Re at the [001] Σ13 (510) symmetric tilt grain boundary in bcc Mo, one Mo atom replaced by solute per 0.76 nm² of GB, 1.3 Å from the boundary plane by r²SCAN (remark: this method missed its lab check) → segregation energy from a substitutional site in bulk Mo (negative if bound) -0.29 eV